Computed values

Within r²SCAN, Zr3Si4SbSe (No. 38) is found to have a net moment of 0.00 μB/atom.
Pd2Cu8AgAu13 (No. 65) was studied in r²SCAN, where its net moment equals 0.00 μB/atom.
Within r²SCAN+rVV10, CaGa2Se4 (No. 12) is found to have a net moment of 0.00 μB/atom.
Li2Ga5Se8 (No. 81) was studied in r²SCAN+rVV10, where its net moment equals 0.00 μB/atom.
Pm2SeO6 (No. 14) was studied in r²SCAN (remark: 4f moments left out), where its net moment equals 0.00 μB/atom.
Sc2Cr3O12 (No. 148) was studied in r²SCAN+rVV10, where its net moment equals 0.00 μB/atom.
Within r²SCAN+rVV10, TaW17MoS35 (No. 8) is found to have a net moment of 0.00 μB/atom.
La3BiS2 (P-3m1) was studied in r²SCAN+rVV10, where its net moment equals 0.00 μB/atom.
Within r²SCAN, Ni2Ge (No. 194) is found to have a net moment of 0.00 μB/atom.
Within r²SCAN, ScZn (Pm-3m) is found to have a net moment of 0.00 μB/atom.
Within r²SCAN+rVV10, AcCu3 (No. 166) is found to have a net moment of 0.00 μB/atom.
Within r²SCAN+rVV10, Hf2ZnBi2 (I4/mmm) is found to have a net moment of 0.00 μB/atom.
AgCN (R3m) was studied in r²SCAN+rVV10, where its net moment equals 0.00 μB/atom.
Within r²SCAN+rVV10, VSbO3 (Pnma) is found to have a net moment of 0.40 μB/atom.
Within r²SCAN, Ba25TiF54 (No. 1) is found to have a net moment of 0.00 μB/atom.
BaIr3O6 (No. 63) was studied in r²SCAN (remark: the magnetic order is undecided), where its net moment equals 0.00 μB/atom.